DFT results

r2SCAN predicts that tetragonal Sc₂HfZn₃ (P4/mmm, tetragonal) has a second-order elastic constant C11 of 128 GPa, a second-order elastic constant C12 of 78.9 GPa, a second-order elastic constant C13 of 76.4 GPa, a second-order elastic constant C33 of 131 GPa, a second-order elastic constant C44 of 81.5 GPa and a second-order elastic constant C66 of 78.2 GPa. r2SCAN+rVV10 gives Li2In2Te3Se (C2) a DOS-weighted average of E − E_VBM over occupied Te 5p states of -1.62 eV, a Se 4p electron count per atom (filled states) of 4.8 and a DOS-weighted average of E − E_VBM over occupied Se 4p states of -2.11 eV. r2SCAN predicts that Hf4PdZn (Cmmm) has an E_f of -0.36 eV/atom. r2SCAN predicts that monoclinic Mg₂Rh₃Al₅ (C2/c, monoclinic) has a Rh 4d electron count per atom (filled states) of 8.6, a barycentre of the filled part of the Rh 4d band referenced to the Fermi energy of -3.08 eV, an Al 3p electron count per atom (filled states) of 2.3 and a barycentre of the filled part of the Al 3p band referenced to the Fermi energy of -3.94 eV. r2SCAN gives orthorhombic Ag₅Ge (Cmmm, orthorhombic) an average interband ε₂ between 800 and 2500 nm of 36. r2SCAN gives tetragonal Ti₄Nb₄Mo (I4/mmm, tetragonal) a bare intraband plasma frequency ħω_p of 4.02 eV, an unscreened plasma energy (minimum over polarisation directions) of 2.96 eV, a position of the lowest plasmon resonance of 10.99 eV, a quasi-static Q_LSPR (−ε1/ε2) at 633 nm of 0.26, an opaque-surface solar absorptance α_sol of 33 % and a daylight transmittance of a 10 nm film of 22 %. r2SCAN gives Zr6NiC4 (Cmcm) an imaginary part of the interband dielectric function at 0.5 eV of 56, an imaginary part of the interband dielectric function at 0.75 eV of 46, an imaginary part of the interband dielectric function at 1 eV of 34, an imaginary part of the interband dielectric function at 1.25 eV of 24, an imaginary part of the interband dielectric function at 1.5 eV of 20 and an imaginary part of the interband dielectric function at 2 eV of 13. r2SCAN+U predicts that trigonal Tl₃PbNi₂F₉ (P3̄m1, trigonal) has an electric field gradient Vzz at Pb of -11.0 ×10²¹ V/m², an EFG asymmetry parameter η at the Pb site of 0.00, an electric field gradient Vzz at Ni of 0.125 ×10²¹ V/m², an EFG asymmetry parameter η at the Ni site of 0.00, an absolute value of the nuclear quadrupole coupling constant of nickel of 0.488 MHz and a highest pure quadrupole resonance frequency of nickel of 0.244 MHz. r2SCAN+rVV10 gives orthorhombic K₂AgNbS₄ (Fddd, orthorhombic) a density-of-states mass of conduction electrons of 1.8 mₑ, a NC (300 K) of 6.3e+19 cm⁻³, an E_CB2 − E_CB1 of 0.01 eV, an effective mass (holes) of 1.4 mₑ, a density of states effective mass of holes of 2.5 mₑ and a Nv at room temperature of 1e+20 cm⁻³. r2SCAN gives monoclinic La₃YNi₂ (C2/m, monoclinic) a V/N of 27.8 Å³/atom. r2SCAN gives tetragonal Sr₂RuAgN (P4/mmm, tetragonal) a Drude plasma frequency of 4.40 eV, a r.m.s. Fermi speed of 6.69 ×10⁵ m/s, a ρλ of 17.6 ×10⁻¹⁶ Ω m², a minimum plasma frequency of 2.35 eV, a largest principal value of ωp of 6.86 eV and a ρ0λ along the best axis of 7.50 ×10⁻¹⁶ Ω m². r2SCAN predicts that rhombohedral BaSr₂Np₃N₈ (R3m, rhombohedral) has an E_f of -1.24 eV/atom. r2SCAN gives Ti9Co2Ru18B8 (P4/mbm) a Ti 3d electron count per atom (filled states) of 2.7, a barycentre of the filled part of the Ti 3d band referenced to the Fermi energy of -2.21 eV, a Co 3d electron count per atom (filled states) of 7.5, a barycentre of the filled part of the Co 3d band referenced to the Fermi energy of -3.27 eV, a Ru 4d electron count per atom (filled states) of 7.3 and a barycentre of the filled part of the Ru 4d band referenced to the Fermi energy of -2.87 eV. r2SCAN predicts that TmRuGe (Pnma) has a Drude plasma frequency of 3.12 eV, a r.m.s. Fermi speed of 2.96 ×10⁵ m/s, a ρλ of 16.1 ×10⁻¹⁶ Ω m², a minimum plasma frequency of 2.23 eV, a largest principal value of ωp of 3.95 eV and a ρ0λ along the best axis of 11.0 ×10⁻¹⁶ Ω m². r2SCAN gives tetragonal Ti₂Mn₂Rh₂GaAl (P4̄m2, tetragonal) a second-order elastic constant C11 of 277 GPa, a second-order elastic constant C12 of 46.8 GPa, a second-order elastic constant C13 of 123 GPa, a second-order elastic constant C33 of 212 GPa, a second-order elastic constant C44 of 101 GPa and a second-order elastic constant C66 of 12.7 GPa. r2SCAN predicts that CrFe4Pt (F-43m) has an E_f of -0.08 eV/atom. r2SCAN predicts that triclinic NiCu₂Zn₉ (P1̄, triclinic) has a Ni 3d electron count per atom (filled states) of 9.1, a barycentre of the filled part of the Ni 3d band referenced to the Fermi energy of -1.83 eV, a Cu 3d electron count per atom (filled states) of 9.8, a barycentre of the filled part of the Cu 3d band referenced to the Fermi energy of -3.57 eV, a Zn 3d electron count per atom (filled states) of 10 and a barycentre of the filled part of the Zn 3d band referenced to the Fermi energy of -8.00 eV. r2SCAN+U+rVV10 predicts that triclinic C₉H₁₀CoO₉ (P1̄, triclinic) has an in-plane mh* of 16 mₑ, a density of states effective mass of holes of 8.8 mₑ, a Nv at room temperature of 6.6e+20 cm⁻³, a splitting between the top valence band and the next same-spin band of 0.28 eV and an absolute energy difference between the majority- and minority-spin VBMs of 0.29 eV. r2SCAN gives monoclinic Sc₆Pd₅Ge (P2/m, monoclinic) a 400–700 nm absorption cross section per volume of a sphere in water in the small-particle limit of 26 μm²/μm³ and a 700–1350 nm absorption cross section per volume of a sphere in water in the small-particle limit of 7.6 μm²/μm³. r2SCAN gives CuCoTiS4 (Imma) an opaque-surface solar absorptance α_sol of 59 %, a daylight transmittance of a 10 nm film of 30 %, a spectral width of the indefinite-permittivity range of 0.00 eV and an average interband ε₂ between 800 and 2500 nm of 12. r2SCAN+U gives Na2UO2(BO3) (Cmcm) a U 6d electron count per atom (filled states) of 1.7, a DOS-weighted average of E − E_VBM over occupied U 6d states of -4.63 eV, a U 5f electron count per atom (filled states) of 2.7, a DOS-weighted average of E − E_VBM over occupied U 5f states of -1.71 eV, a B 2p electron count per atom (filled states) of 1.1 and a DOS-weighted average of E − E_VBM over occupied B 2p states of -5.95 eV. r2SCAN predicts that La2RhIn6Sn2 (P4/mmm) has a real permittivity ε′ at 633 nm of -10 and an imaginary dielectric function ε2(633 nm) of 22. r2SCAN+rVV10 predicts that monoclinic RuIrBi₆ (C2/m, monoclinic) has an electric field gradient Vzz at Ru of 2.59 ×10²¹ V/m², an EFG asymmetry parameter η at the Ru site of 0.28, an absolute value of the nuclear quadrupole coupling constant of ruthenium of 28.8 MHz and a highest pure quadrupole resonance frequency of ruthenium of 8.50 MHz. r2SCAN gives Cu9S5 (R-3m) a Drude plasma frequency of 2.11 eV, a r.m.s. Fermi speed of 2.74 ×10⁵ m/s, a ρλ of 31.6 ×10⁻¹⁶ Ω m², a minimum plasma frequency of 1.29 eV, a largest principal value of ωp of 2.41 eV and a ρ0λ along the best axis of 24.5 ×10⁻¹⁶ Ω m². r2SCAN predicts that tetragonal Ag₁₂AlSn₃ (P4/mmm, tetragonal) has an electronic DOS at the Fermi energy of 0.29 per eV per atom. r2SCAN gives ZrPd6Ag (P4/mmm) an average interband ε₂ between 800 and 2500 nm of 31. r2SCAN predicts that monoclinic Mg₂TaNbN₄ (P2/m, monoclinic) has a L* (CIELAB colour) of 47, a CIELAB a* of 20, a yellowness (b*) of -23 and a C* (CIELAB color) of 31. r2SCAN predicts that hexagonal La₃NiSn₃Ge₂ (P6̄2m, hexagonal) has a Ge 4p electron count per atom (filled states) of 2.7 and a barycentre of the filled part of the Ge 4p band referenced to the Fermi energy of -2.37 eV. r2SCAN predicts that PdAu2Al6 (Immm) has an imaginary part of the interband dielectric function at 3 eV of 10 and an imaginary part of the interband dielectric function at 5 eV of 6.2. r2SCAN gives tetragonal Rh₆IrAl (P4/mmm, tetragonal) a real permittivity ε′ at 633 nm of -30 and an imaginary dielectric function ε2(633 nm) of 38. r2SCAN+rVV10 predicts that monoclinic RbKNaBP₂ (C2/m, monoclinic) has a mean atoms-in-molecules (AIM) charge on Rb of 0.77 e, a mean atoms-in-molecules (AIM) charge on K of 0.79 e, a mean atoms-in-molecules (AIM) charge on Na of 0.81 e, a mean atoms-in-molecules (AIM) charge on B of -1.09 e and a mean atoms-in-molecules (AIM) charge on P of -0.64 e. r2SCAN+rVV10 gives orthorhombic C₄H₂ClN₃O₂ (Pna2₁, orthorhombic) a mean C Bader volume of 8.1 Å3, a mean H Bader volume of 5.1 Å3, a mean O Bader volume of 15.4 Å3, a mean N Bader volume of 12.7 Å3 and a mean Cl Bader volume of 27.8 Å3.